Crystal & Symmetry & System & Theory & Remark & Result \\
\hline
C40 CrSi2 & - & chromium-site niobium, 1 out of 9 & DFT (PBEsol) & - & calculated occupied-unoccupied gap 0.000 eV \\
TiW & Cmmm & - & DFT (PBE) & - & near-Fermi-level density of states (DOS, window half-width ≈ 0.2 eV) 1.407 states/eV per atom; average Fermi velocity 4.013 10⁵ m/s \\
WC & Immm & carbon-site chlorine, -1.5% (110) epitaxial strain, dopant fraction 1/16 & r2SCAN meta-GGA & - & near-Fermi-level density of states (DOS, window half-width ≈ 0.4 eV) 0.493 states/eV per atom \\
TiNbC (11-20) & P3m1 & d_slab = 4.6 Å & r2SCAN meta-GGA & - & γ_surf 2.87 J/m2 \\
inverse perovskite LiSrH3 & - & neutral vacancy on the hydrogen sublattice, supercell size: 40 atoms & DFT (PBEsol) & - & total spin magnetic moment of the cell 1 μB; largest single-site spin moment (m_max) 0.030 μB \\
perovskite KMgF3 & Pm-3m & Rb substituting for K, 1 in 7 & PBE+D3(BJ) & doubtful: it includes the strain energy of another functional's geometry & energy of substitution 0.18 eV \\
MnS2 & Pa-3 & (001) surface, 10.9 Å film & DFT (PBE) & doubtful: it includes the strain energy of another functional's geometry & γ_surf 0.88 J/m2 \\
ordered InAs0.5P0.5 & P-4m2 & - & MACE-MPA-0 (machine-learned potential) & - & V/N 28.1 A^3/atom \\
ordered AlSe0.5S0.5 & R3m & - & PBE+D3(BJ) & - & calculated lowest direct bandgap 2.451 eV \\
Pt2CuAl6 & P-3m1 & - & r2SCAN meta-GGA & - & near-Fermi-level density of states (DOS, window half-width ≈ 0.4 eV) 0.331 states/eV per atom \\
SrLa & P-6m2 & - & DFT (PBEsol) & - & K0 21 GPa \\
gamma''-Ni3Nb (1 0 0) & - & d_slab = 3.6 Å & DFT (PBE) & - & near-Fermi-level density of states (DOS, window half-width ≈ 0.2 eV) 1.544 states/eV per atom \\